DFT results

FePSc [Pnma] / r2SCAN meta-GGA / density ρ: 5.05 g/cm3 / decomposition energy ΔE_d (compound minus competing phases): 62 meV/atom / E_coh: 5.09 eV atom⁻¹ / density of states at the Fermi energy: 0.19 per eV per atom
Ca₂O₃V [C2/m] / r2SCAN+U / bulk modulus B_0: 135 GPa
Se₃Zr [P2₁/m] / HSE06 hybrid DFT / calculated bandgap energy: 1.0 eV [expt.: optical gap = 1.25 eV (Se3Zr type)]
Mo₅Nb [Cmmm] / r2SCAN meta-GGA / V/N: 16 Å³ per atom